DFT results

In experiments on PbO2 (Pbcn), the formation enthalpy is -265.95 kJ/mol, or -0.9188 eV/atom (α (columbite type)).
Q: What does PBEsol give for alpha-PbO<sub>2</sub>?
A: The formation energy from the elements is -0.92 eV atom⁻¹.

Task: estimate the HSE06 result for Ta2Nb2TiC5 in R3m.
Answer: density of electronic states g(E) within roughly 0.4 eV on either side of the Fermi level 0.266 states/eV per atom

Task: estimate the r2SCAN result for V substituting for Mn in Ti2MnFePt2Ga2 in P-4m2 (1 in 4) (remark: doubtful).
Answer: density of electronic states g(E) within roughly 0.4 eV on either side of the Fermi level 0.621 states/eV per atom, spin polarisation of the electronic states near the Fermi level -24.30 %, total spin moment m<sub>s</sub> of the cell 20.03 μB and maximum atom-resolved spin moment 3.722 μB

Q: What does PET-OMat-S (machine-learned potential) give for a Se-for-Te substitution (Se<sub>Te</sub>) (site 6 of 6) in ZnCd<sub>2</sub>Te<sub>3</sub> in P1 (site fraction 1/12)?
A: The energy of substitution is -0.31 eV.

Task: estimate the r2SCAN result for GaTa<sub>4</sub>Te<sub>2</sub>Se<sub>2</sub>S<sub>4</sub> in Imm2.
Answer: volume 23.0 Å³/atom

Q: What does PBEsol give for a neutral W-on-Nb antisite in Nb3W4 in R3 (35-atom cell, Nb-rich)?
A: The formation energy is 0.02 eV.

Q: What does r²SCAN+rVV10 give for the (010) surface plane of Al<sub>4</sub>Ni<sub>2</sub>HfY in Amm2 (d<sub>slab</sub> = 6.1 Å)?
A: The computed band gap E<sub>g</sub> is 0.00 eV.

Task: estimate the PBEsol result for a thin film exposing the (100) face of Cu<sub>8</sub>Au<sub>2</sub>Ge (around 13 Å in thickness, indices relative to the ordered structure's axes, outermost Au exchanged for Hg).
Answer: work function φ 4.79 eV

Task: estimate the PBEsol result for the (010) surface plane of Ba<sub>2</sub>N<sub>2</sub>At in C2/c (d<sub>slab</sub> = 8.8 Å).
Answer: electron affinity (EA) 2.05 eV

Q: What does r²SCAN+rVV10 give for the (100) surface plane of AgPdSrSi<sub>2</sub> in I-4m2 (d<sub>slab</sub> = 8.7 Å)?
A: The density of electronic states g(E) within roughly 0.2 eV on either side of the Fermi level is 0.520 states/eV per atom.

Q: What does HSE06 give for an As-for-O substitution (As<sub>O</sub>) (site 1 of 3) in T′-Ni<sub>3</sub>La<sub>4</sub>O<sub>8</sub> (site fraction 1/16) (remark: doubtful: the cells may differ in a second way, such as a distortion that only some of them made, so their differences needn't come from the stated change)?
A: The total spin moment m<sub>s</sub> of the cell is 1.454 μB and the maximum atom-resolved spin moment is 1.104 μB.

Task: estimate the optB86b-vdW result for the (110) surface plane of L21 AlRh<sub>2</sub>Mn (d<sub>slab</sub> = 4.2 Å) (remark: doubtful: it includes the strain energy of another functional's geometry).
Answer: surface energy per unit area 2.34 J m-2